{"compound": "WYO4", "space_group": "Cmmm", "method": "derived from Berry phases for the Born charges (r2SCAN+U)", "largest principal component of the Born dynamical charge on tungsten [e]": 8.06}
{"compound": "Fe2PtCu", "space_group": "P4/mmm", "method": "DFT-r2SCAN", "B0 [GPa]": 194}
{"compound": "manganese selenite", "space_group": "Pnma", "method": "Boltzmann equation in r2SCAN+U", "coherence fraction κC/κL at 300 K (r2SCAN+U, BTE) [%]": 12.11, "average phonon linewidth-to-frequency ratio at 300 K from the Boltzmann transport equation with r2SCAN+U [%]": 3.21}
{"compound": "GaSiAsSe", "space_group": "P-6m2", "method": "r2SCAN+D4", "magnetic moment [Bohr magnetons per atom]": 0.00}
{"compound": "HgCa2Ge", "space_group": "Fm-3m", "method": "DFT-r2SCAN", "G [GPa]": 33, "Young's modulus [GPa]": 80}
{"compound": "barium orthotitanate", "space_group": "P21/c", "method": "DFT-HSE06", "theoretical minimum direct energy gap [eV]": 5.86}
{"compound": "Zn3CuC2", "space_group": "P3m1", "method": "DFT-r2SCAN", "root-mean-square Fermi speed ⟨v_F²⟩^(1/2) [10⁵ m/s]": 10.26, "plasma frequency along the a axis [eV]": 7.51, "Drude plasma frequency for E ∥ b [eV]": 7.51, "Drude plasma frequency for E ∥ c [eV]": 0.72}
{"compound": "ordered PbTe0.75S0.25", "space_group": "R-3m", "system": "temperature: 300", "method": "Boltzmann equation in r2SCAN+rVV10", "mean fractional phonon linewidth at T = 300 K from r²SCAN Boltzmann transport calculations [%]": 8.54}